{"compound": "InAlPSb", "space_group": "R3m", "system": "neutral missing P atom (v(P)), periodic cell with 28 atoms", "method": "DFT-PBEsol", "remark": "doubtful", "net spin magnetization integrated over the cell [μ_B]": 0.218, "maximum local spin moment [μ_B]": 0.016}
{"compound": "In2GeSiO7", "space_group": "Cm", "system": "neutral In vacancy, 33-atom cell", "method": "DFT-PBEsol", "net spin magnetization integrated over the cell [μ_B]": 2.999, "maximum local spin moment [μ_B]": 0.469}
{"compound": "lithium chloride", "space_group": "R-3m", "system": "neutral missing Li atom (v(Li)), biaxially strained by +1% in the (111) plane, cell of 32 atoms", "method": "RPBE", "remark": "doubtful", "net spin magnetization integrated over the cell [μ_B]": 0.000, "maximum local spin moment [μ_B]": 0.000}
{"compound": "gallium monotelluride", "system": "Bi at the Te position (Bi(Te)) in a sheet, 1 of 18 replaced", "method": "hybrid DFT (HSE06)", "remark": "doubtful", "net spin magnetization integrated over the cell [μ_B]": 1}
{"compound": "Sn3GeO8", "space_group": "Pmmm", "system": "Bi at the Sn position (Bi(Sn)) (site 3 of 3), 1 of 6 replaced", "method": "DFT-PBEsol", "remark": "doubtful: the moment doesn't fit the electron count, so bands are partly filled on this k-mesh", "net spin magnetization integrated over the cell [μ_B]": 0.555, "maximum local spin moment [μ_B]": 0.065}
{"compound": "cubic strontium titanium trioxide", "space_group": "Pm-3m", "system": "neutral Ti-on-Sr antisite defect (Ti(Sr)), periodic cell with 35 atoms", "method": "DFT (LDA)", "remark": "doubtful: the moment doesn't fit the electron count, so bands are partly filled on this k-mesh", "net spin magnetization integrated over the cell [μ_B]": 1.777, "maximum local spin moment [μ_B]": 1.298}
{"compound": "magnesium titanium trioxide", "space_group": "C2/m", "system": "neutral missing Ti atom (v(Ti)), periodic cell with 30 atoms", "method": "DFT (r2SCAN)", "remark": "doubtful", "net spin magnetization integrated over the cell [μ_B]": 4, "maximum local spin moment [μ_B]": 1.041}
{"compound": "Ge5Si7", "space_group": "Cm", "system": "neutral Si vacancy (site 2 of 7), 36-atom cell", "method": "DFT-PBEsol", "remark": "doubtful", "net spin magnetization integrated over the cell [μ_B]": 0.333, "maximum local spin moment [μ_B]": 0.063}